1. (100) tetragonal Ti2IrSi2 surface (P4/mbm), 9.1 Å thin film: N12 vacuum work function 3.91 eV
2. (110) tetragonal ZrTiNbN3 surface (I4mm), 6.6 Å thin film: PBEsol vacuum work function 2.66 eV
3. (100) tetragonal Ag3Sn surface (I4/mmm), 8.4 Å thin film: r²SCAN+D3(BJ)-ATM vacuum work function 4.35 eV
4. TiIrO4, (110) film, film thickness ca. 9 Å, Miller indices {100} in the underlying tetragonal lattice, S substitution at the outermost O positions: rev-vdW-DF2 vacuum work function 6.12 eV
5. (100) tetragonal Nb2Au surface (P4/nmm), 8.4 Å thin film: PBEsol vacuum work function 3.84 eV
6. (11-20) rhombohedral BaNiCu2 surface (R3m), 6.3 Å thin film: PBEsol vacuum work function 3.19 eV
7. (11-20) hexagonal FeCoPt surface (P-6m2), 6.1 Å thin film: PBEsol vacuum work function 5.04 eV
8. (100) tetragonal BaSn2Ge2 surface (I4/mmm), 4.9 Å thin film: HSE06 vacuum work function 3.54 eV
9. Sc4RhPd2Ga (R-3m), (10-10) surface, 6.7 Å film: HSE06 vacuum work function 3.41 eV
10. TiAu, (100) film, about 14 Å thick, with Pt for the outermost Au: HSE06 (remark: doubtful) vacuum work function 4.18 eV
11. (110) Heusler ScPd2Ga surface, 20.0 Å thin film: PBEsol vacuum work function 4.02 eV
12. Zr3Ir2PdAl3, (10-10) film, thickness ≈ 12 Å, indices referred to the ordered cell, Ti substituted for the outermost Zr: optPBE-vdW vacuum work function 4.40 eV
13. In2Ga2Se3Te, neutral Ga vacancy (next to 1 In, 1 Se and 2 Te) in a sheet, 32-atom cell: PBEsol (remark: doubtful) vacuum work function 5.74 eV
14. (100) orthorhombic NbSi2C3 surface (Imm2), 9.4 Å thin film: v2-sregTM vacuum work function 4.17 eV
15. (110) tetragonal TiTaMoAl surface (P4mm), 4.6 Å thin film: r²SCAN vacuum work function 4.94 eV
16. (10-10) NiAs-type palladium monotelluride surface, 3.6 Å thin film: HSE06 vacuum work function 4.93 eV